* Ba2SrHf3O9 (P4/mmm): PBEsol (remark: doubtful) m<sub>h</sub>* (harmonic average over directions) 1.262 m_e
* GeSi<sub>5</sub> (P2/c, #13), +2% (001) biaxial strain: BEEF-vdW m<sub>h</sub>* (harmonic average over directions) 0.194 m_e, strain energy 8.134 meV per atom, average of the two in-plane principal stresses (tension taken as positive) 3.062 GPa
* RaSnCl<sub>6</sub> (R-3, #148): PBEsol m<sub>h</sub>* (harmonic average over directions) 1.793 m_e
* Ruddlesden–Popper Sr<sub>3</sub>Ti<sub>2</sub>O<sub>7</sub> (I4/mmm, #139): PBEsol m<sub>h</sub>* (harmonic average over directions) 1.350 m_e
* SiS<sub>2</sub> (P6<sub>3</sub>22, #182): MVS m<sub>h</sub>* (harmonic average over directions) 0.844 m_e
* RuO4 (C2/c), -1% biaxial strain in the (100) plane: HSE06+D3(BJ) (remark: doubtful) m<sub>h</sub>* (harmonic average over directions) 2.281 m_e
* stannite-type CuMn2InSe4 (I-42m), -0.5% uniaxial strain along [110]: r²SCAN+rVV10 m<sub>h</sub>* (harmonic average over directions) 1.253 m_e, largest local magnetic moment (spin contribution) 4.328 μ_B, strain energy 0.096 meV per atom, uniaxial stress σ (positive in tension) -0.256 GPa
* C<sub>5</sub>H<sub>16</sub>N<sub>2</sub>O<sub>10</sub>P<sub>2</sub> (P-1, #2): LDA (remark: doubtful) m<sub>h</sub>* (harmonic average over directions) 7.735 m_e
* In2S3 (R-3c), -0.5% uniaxial strain along [11-20]: r2SCAN m<sub>h</sub>* (harmonic average over directions) 0.711 m_e, strain energy 0.156 meV per atom, uniaxial stress σ (positive in tension) -0.415 GPa
* LaFBr<sub>2</sub> (R3m, #160), lattice parameters set to LaFI<sub>2</sub> values: HSE06+D3 m<sub>h</sub>* (harmonic average over directions) 2.260 m_e
* MgZnSe2 (P3m1), +4.5% uniaxial strain along [0001]: PBEsol m<sub>h</sub>* (harmonic average over directions) 0.347 m_e, strain energy 11.73 meV per atom, uniaxial stress σ (positive in tension) 3.585 GPa
* Cs<sub>2</sub>MnF<sub>6</sub> (P-3m1, #164), (0001) in-plane biaxial strain of +2%, no out-of-plane cell relaxation: r2SCAN (remark: doubtful) m<sub>h</sub>* (harmonic average over directions) 7.778 m_e
* IrSi4O10 (P4/ncc): rVV10 m<sub>h</sub>* (harmonic average over directions) 3.594 m_e
* chalcopyrite-type ZnGeP<sub>2</sub>, -1% (110) biaxial strain: PBEsol m<sub>h</sub>* (harmonic average over directions) 0.200 m_e, strain energy 2.332 meV per atom, average of the two in-plane principal stresses (tension taken as positive) -1.844 GPa; vs experiment: unstrained ZnGeP2 (chalcopyrite, I-42d): hole mass = 0.5 m_e
* Cd2HgSSe2 (Cmc21): PBEsol (remark: doubtful: the gap is so narrow that the bands may be inverted) m<sub>h</sub>* (harmonic average over directions) 0.133 m_e
* NaLiGe<sub>2</sub>Cl<sub>6</sub> (R3, #146): vdW-DF2 m<sub>h</sub>* (harmonic average over directions) 0.951 m_e